| formula | system | theory | remark | equilibrium defect charge for any Fermi-level position within the band gap of monolayer WSe2 [e] |
|---|---|---|---|---|
| O vacancy near the interface of amorphous HfO2 on one-layer WSe2 | 6.3 Å into the amorphous HfO2 from interface 1, at a site bonded to 3 Hf | HSE06+D3(BJ) | one site in one model; shallow levels aren't counted; a nearby site is lower; a lower state of another sort isn't counted; includes a wider rearrangement of the stack; a lower structure may be missing | 2 |